Task: estimate the r²SCAN result for BaRh5As3 in Cmcm.
Answer: K0 148 GPa

Task: estimate the r²SCAN result for Zn3NaRbO4 in Cm, #8.
Answer: K0 90 GPa

Q: What does r²SCAN give for Fe13Ge2 in C2/m, #12?
A: The K0 is 164 GPa.

Q: What does GGA-PBEsol give for Heusler InZrNi2?
A: The K0 is 158 GPa.